Computed values

We ran r2SCAN+D3(BJ) on dehydroxylated pyrophyllite (Al$_2$Si$_4$O$_{11}$) and found that its calculated E$_{gap}$ is 4.93 eV.
We ran SCAN+rVV10 on a neutral Ta vacancy in TaRu3 (C2/m) (32-atom cell, Ta-rich) (remark: doubtful: it includes the strain energy of another functional's geometry) and found that its defect formation energy is 4.84 eV.